Simulation summary

compound	space group	system	method	remark	result
PtAu2	P-3m1	-	vdW-DF-C09	-	average volume per atom 16.4 Å3/atom
As2CuO4	P4/ncc	-	r2SCAN	not the ground state	maximum local spin moment 0.639 Bohr magnetons
YInCu2O4	P-6m2	2 + 2 superlattice	PBEsol	-	Debye temperature ΘD from the average sound velocity 338.4 K
KNaTa2O6	Fm-3m	-1.5% biaxial strain in the (001) plane	PBEsol	-	average volume per atom 12.2 Å3/atom